Q: What does the study of a defect (r²SCAN+rVV10, against HSE06's band edges) give for a K-for-Ge substitution (KGe) in GeAs2Se4 (R-3m)?
A: The energy of formation of the defect with the Fermi energy at the gap centre, in the growth limit that favours it is 0.58 eV and the ΔHf of the defect at EF = E_VBM + Eg/2 on its energetically preferred site, in its most favorable growth limit is 0.58 eV.

Task: estimate the the study of a defect (r²SCAN+rVV10, against HSE06's band edges, with one trapped carrier's self-interaction removed) result for an Au-for-Cd substitution (AuCd) in Cd2Zn2TeSe3 (C2).
Answer: energy of formation of the defect with the Fermi energy at the gap centre, in the growth limit that favours it 1.14 eV and ΔHf of the defect at EF = E_VBM + Eg/2 on its energetically preferred site, in its most favorable growth limit 1.14 eV

Q: What does the study of a defect (r²SCAN, against HSE06's band edges) give for K on Sr's site in SrAl4O7 (C2/c)?
A: The energy of formation of the defect with the Fermi energy at the gap centre, in the growth limit that favours it is 0.47 eV.

Task: estimate the the study of a defect (r²SCAN+rVV10, against HSE06's band edges, with one trapped carrier's self-interaction removed) result for a Sn-for-Ta substitution (SnTa) in Ba3TaAs3O (Pnma).
Answer: energy of formation of the defect with the Fermi energy at the gap centre, in the growth limit that favours it 1.01 eV and ΔHf of the defect at EF = E_VBM + Eg/2 on its energetically preferred site, in its most favorable growth limit 1.01 eV

Task: estimate the the study of a defect (r²SCAN, against HSE06's band edges) result for the H interstitial (H_i) in CdS (P6222).
Answer: energy of formation of the defect with the Fermi energy at the gap centre, in the growth limit that favours it 0.73 eV and formation energy of H_i⁺ at the VBM relative to H2 gas -0.02 eV

Task: estimate the the study of a defect (r²SCAN+rVV10, against HSE06's band edges) result for the Zn interstitial (Zn_i) in AuO (C2/m).
Answer: energy of formation of the defect with the Fermi energy at the gap centre, in the growth limit that favours it 2.34 eV and formation energy of the interstitial with the Fermi level at midgap, referenced to the pure element -1.01 eV

Task: estimate the the study of a defect (r²SCAN, against HSE06's band edges) result for the As interstitial (As_i) in BeCN2 (I-4m2).
Answer: energy of formation of the defect with the Fermi energy at the gap centre, in the growth limit that favours it 6.18 eV and formation energy of the interstitial with the Fermi level at midgap, referenced to the pure element 6.18 eV

Q: What does the study of a defect (r²SCAN, against HSE06's band edges) give for a Mg-for-Bi substitution (MgBi) in Ba2Bi2O5 (P21/c)?
A: The energy of formation of the defect with the Fermi energy at the gap centre, in the growth limit that favours it is 1.10 eV.

Q: What does the study of a defect (r²SCAN+rVV10, against HSE06's band edges) give for the H interstitial (H_i) in rock-salt PbSe (Fm-3m)?
A: The energy of formation of the defect with the Fermi energy at the gap centre, in the growth limit that favours it is 1.71 eV.

Task: estimate the the study of a defect (r²SCAN, against HSE06's band edges) result for interstitial Cu in Cu2ZnGeTe4 (I-4).
Answer: energy of formation of the defect with the Fermi energy at the gap centre, in the growth limit that favours it 1.12 eV and formation energy of the interstitial with the Fermi level at midgap, referenced to the pure element 0.92 eV

Q: What does the study of a defect (r²SCAN+rVV10, against HSE06's band edges) give for the Cu interstitial (Cu_i) in Cd5TeSe4 (P3m1)?
A: The energy of formation of the defect with the Fermi energy at the gap centre, in the growth limit that favours it is 0.79 eV and the formation energy of the interstitial with the Fermi level at midgap, referenced to the pure element is 0.79 eV.

Task: estimate the the study of a defect (r²SCAN, against HSE06's band edges) result for the Li interstitial (Li_i) in wurtzite ZnS (P63mc).
Answer: energy of formation of the defect with the Fermi energy at the gap centre, in the growth limit that favours it 0.58 eV and formation energy of the interstitial with the Fermi level at midgap, referenced to the pure element -0.70 eV

Task: estimate the the study of a defect (r²SCAN+rVV10, against HSE06's band edges) result for a Ge-for-As substitution (GeAs) in Sb3AsS6 (Pmc21).
Answer: energy of formation of the defect with the Fermi energy at the gap centre, in the growth limit that favours it 0.53 eV

Q: What does the study of a defect (r²SCAN, against HSE06's band edges) give for the Au interstitial (Au_i) in NiSi64 (R-3m)?
A: The energy of formation of the defect with the Fermi energy at the gap centre, in the growth limit that favours it is 2.25 eV and the formation energy of the interstitial with the Fermi level at midgap, referenced to the pure element is 2.06 eV.

Q: What does the study of a defect (r²SCAN, against HSE06's band edges) give for an Y monovacancy (VY) in YBiO3 (R3c)?
A: The energy of formation of the defect with the Fermi energy at the gap centre, in the growth limit that favours it is 1.05 eV.

Task: estimate the the study of a defect (r²SCAN, against HSE06's band edges) result for a Li-for-Cd substitution (LiCd) in CuCdGaS3 (Cm).
Answer: energy of formation of the defect with the Fermi energy at the gap centre, in the growth limit that favours it -0.12 eV and ΔHf of the defect at EF = E_VBM + Eg/2 on its energetically preferred site, in its most favorable growth limit -0.12 eV